{"formula": "interstitial C near the interface of nitrided SiO2 on 4H-SiC(11-20)", "case": "0.9 Å into the amorphous SiO2 from interface 2, bonded to 1 N at charge +2, bonded to 1 H + 1 O + 2 Si at charge -2", "xc": "r²SCAN", "remark": "one site in one model; one charge is only metastable; the same calculation in HSE06 missed its lab check", "Fermi level above the 4H-SiC VBM at which charge states +2 and +1 have equal formation energy [eV]": -0.49, "Fermi level above the 4H-SiC VBM at which charge states +1 and 0 have equal formation energy [eV]": -0.05}